Calculated properties

fcc cobalt metal, (111) slab, thickness t = 8.0 Å; LDA; workfunction 5.39 eV; vs experiment: Co (fcc, Fm-3m): work function = 5 eV
Mo<sub>2</sub>WNb<sub>3</sub> (Cmmm), Vac<sub>Nb</sub><sup>0</sup> (next to 4 Nb and 4 W), 24-atom supercell; r²SCAN; average nearest-neighbor outward relaxation at the defect site -0.053 Å; largest host-atom relaxation distance 0.076 Å
AlZn<sub>2</sub>Cu (I4/mmm); HSE06 (remark: doubtful: it includes the strain energy of another functional's geometry); E<sub>form</sub> -0.01 eV/atom
SnGa<sub>2</sub>Au<sub>5</sub>La (P4/mmm), Vac<sub>Au</sub><sup>0</sup> (8-fold site), 36-atom supercell, referenced to the pure elements; MACE-MPA-0 (machine-learned potential); E<sub>form</sub> 0.61 eV
YInO<sub>3</sub> (yttrium indate) (P6<sub>3</sub>cm), Pt<sub>In</sub>, substitution level 1/6; PBEsol+U; total magnetization of the cell 1 μ_B; largest on-site spin moment 0.489 μ_B
zinc-blende beryllium telluride, S<sub>Te</sub>, with 6.25% sulfur; DSH; calculated maximum gap around the Fermi energy 2.901 eV; calculated electronic gap between occupied and empty levels 2.901 eV; vs experiment: undoped BeTe (zinc blende, F-43m): band gap = 2.8 eV (300 K, indirect, optical reflection)
Mg3RhCu2In3 (P-62m); MACE-MPA-0 (machine-learned potential); bulk elastic modulus 61 GPa
Sn3GeSi2N8 (R3m), As substituting for N (next to 2 Si and 2 Sn), 1 in 16; optB88-vdW (remark: doubtful: it includes the strain energy of another functional's geometry); substitution energy E<sub>sub</sub> 2.74 eV
RuNbZrC (P-6m2), (11-20) slab, thickness t = 7.8 Å; r²SCAN; average nearest-neighbor distance 2.271 Å; distance between the top and bottom atomic planes of the slab 6.470 Å; smallest interatomic separation 2.111 Å
Al<sub>2</sub>CuZn<sub>2</sub>Te<sub>6</sub> (P1); PBEsol; E<sub>form</sub> -0.29 eV/atom
Pt<sub>3</sub>ZrMg<sub>2</sub> (P4/mmm), Vac<sub>Pt</sub><sup>0</sup> (next to 4 Mg, 4 Pt and 4 Zr), 24-atom supercell, referenced to the pure elements; MACE-MPA-0 (machine-learned potential); E<sub>form</sub> 2.20 eV
ZnCN<sub>2</sub> (zinc carbodiimide) (I-42d), (110) slab, thickness t = 9.3 Å; HSE06; E<sub>vac</sub> − E<sub>CBM</sub> 2.35 eV
CuHfSc, (100) slab, ~8 Å thick; LDA; workfunction 3.72 eV
La2NiTiO6 (P21/c), (010) surface, 5.5 Å film; r²SCAN; net spin moment 0.20 Bohr magnetons per atom
monoclinic TbHO<sub>2</sub>, (010) slab, thickness t = 3.6 Å; GAM (remark: doubtful: it includes the strain energy of another functional's geometry); surface energy γ 0.55 J/m2
PtAs (P-3m1), Vac<sub>As</sub><sup>0</sup>, 36-atom simulation cell, As-rich chemical potentials; SevenNet-0 (machine-learned potential); E<sub>form</sub> 1.30 eV